{"formula": "bare InP(110) surface", "case": "etch step (*Br)(*P)InBr2 → the surface without it + InBr3(g) (InBr3 leaving; once the site has reacted with 3 Br2), simulation cell with a 1.47 nm² cross-section parallel to the surface", "xc": "RPBE//r2SCAN+rVV10", "remark": "not checked against measurements; it's only for a move to another site; the saddle may be that of another motion", "Ea [eV]": 0.65, "reverse barrier from an intermediate [eV]": 1.25, "Ea,overall (largest rise from any state to a later one, incl. desorption) [eV]": 0.97}
{"formula": "hydroxylated α-Al2O3(0001), with 15.3 bridging OH per nm²", "case": "reaction O-H* + Sn(tBu)(NMe2)3 → O-Sn(tBu)(NMe2)2* + HNMe2 (first ligand exchange), calculated in a cell of 1.37 square nanometers", "xc": "HSE06-D3(BJ)//r2SCAN+rVV10", "remark": "r2SCAN+rVV10 missed its lab check on barriers; a lower path may exist; includes a rearrangement after desorption", "overall ΔE‡ including the desorption step (greatest rise from any state to any that follows it) [eV]": 0.98}
{"formula": "gas-phase formation of ReClF5 and AlCl2F from ReF6 and AlCl3 via ligand exchange", "xc": "PW6B95-D3(BJ)//ωB97X-D3(BJ)", "remark": "not checked against measurements; strong spin-orbit coupling is left out", "reaction enthalpy ΔHr (298 K) [kJ mol⁻¹]": -19.8}
{"formula": "the reaction SiF4* → SiF3* + F* on Si-terminated NbSi2(10-12) precovered with 5.2 Cl per nm²", "case": "1.53 nm² cell", "xc": "harmonic transition-state theory on rev-vdW-DF2", "remark": "this method missed its lab check on clean surfaces' barriers", "log10(k1/s⁻¹), forward step, T = 200 °C": 0.0, "log10(k1/s⁻¹), forward step, T = 300 °C": 2.1, "log10(k1/s⁻¹), forward step, T = 400 °C": 3.5, "log10 of the reverse rate constant in s⁻¹ at 300 °C, per site at unit coverages": 0.0, "common logarithm of the reaction probability per surface collision from the gas phase at 300 °C, layer blocking not included": -11.1}
{"formula": "reaction MoH2Cp2* → MoH2(Cp)* + (Cp)* on Mo(321)", "xc": "optB88-vdW//rev-vdW-DF2", "remark": "the same calculation in rev-vdW-DF2 missed its lab check; an adsorbate's ring lies on the surface, and has nearly left its metal; the saddle has no imaginary mode on a rigid slab; it probably has a faster way to split; the top lies below the separated reactants or products", "Ea from the adsorbed reactant [eV]": -0.02}
{"formula": "gas-phase formation of BH2Cl and HCl from BHCl2 and H2 by protonolysis", "xc": "transition-state theory with Eckart tunneling on ωB97M-V//ωB97X-D3(BJ)", "remark": "this method missed its lab check on rates", "base-10 logarithm of the high-pressure-limit probability of reaction per collision at 100 °C": -23.1, "base-10 logarithm of the high-pressure-limit probability of reaction per collision at 200 °C": -18.8, "base-10 logarithm of the high-pressure-limit probability of reaction per collision at 300 °C": -16.1, "base-10 logarithm of the high-pressure-limit probability of reaction per collision at 400 °C": -14.2}
{"formula": "aluminum nitride (AlN)", "sg": "P63mc", "case": "Fe substituting for Al at a mixed (a+c) threading dislocation, b = (1/3)⟨11-23⟩, u = [0001], gliding on (1-100), lowest-energy core of those found, linear defect density 1/(10.0 Å)", "xc": "HSE06 on r2SCAN geometries", "remark": "not checked against measurements", "charge transition level ε(0/-1) in the bulk, relative to the VBM [eV]": 3.36}
{"formula": "monoclinic ZrO2", "sg": "P21/c", "case": "Se on O's site, charge +1, spin 1/2, on the O site with 3 Zr at a mean 2.09 Å, about C1 symmetry, nucleus: Se with 2 O at 2.42 to 2.58 Å and 4 Zr at 2.52 to 2.95 Å, part of the defect and with the most spin", "xc": "r2SCAN on HSE06 geometries", "remark": "this charge is never the stable one", "net unpaired spin inside the atomic Voronoi polyhedron [electrons]": 0.513}